We ran ωB97X-D3(BJ) on gaseous SiH3⁻ (singlet, anion of: silyl radical) and found that its ZPVE is 0.534 eV.
We ran ωB97X-D3(BJ) on gaseous CoCp(CO)(N2)⁻ (doublet, anion of: carbonyl(cyclopentadienyl)(dinitrogen)cobalt) (remark: the ion is at best metastable) and found that its ZPVE is 2.642 eV.
When gaseous VOBr3⁻ (doublet, anion of: tribromooxovanadium) is calculated with ωB97X-D3(BJ), the ZPVE is 0.159 eV, the lowest harmonic wavenumber ν̃_min is 39 cm^-1 and the max. harmonic vib. freq. is 1129 cm^-1.
When gaseous VMe4 (name: tetramethylvanadium) is calculated with ωB97X-D3(BJ), the ZPVE is 3.759 eV.
When gaseous SiF3(NH2) (name: aminotrifluorosilane) is calculated with ωB97X-D3(BJ), the ZPVE is 0.967 eV, the lowest harmonic wavenumber ν̃_min is 111 cm^-1 and the max. harmonic vib. freq. is 3730 cm^-1.
When gaseous PtBr4 (name: platinum tetrabromide) is calculated with ωB97X-D3(BJ) (remark: a ground state's spin is unsure), the ZPVE is 0.093 eV and the max. harmonic vib. freq. is 295 cm^-1.
We ran ωB97X-D3(BJ) on gaseous MnCl⁻ (sextet, anion of: manganese monochloride) and found that its ZPVE is 0.014 eV and its ω_harm is 223 cm^-1.
We ran ωB97X-D3(BJ) on gaseous Sn(SMe)4⁺ (doublet, cation of: tetrakis(methanethiolato)tin) and found that its ZPVE is 4.301 eV.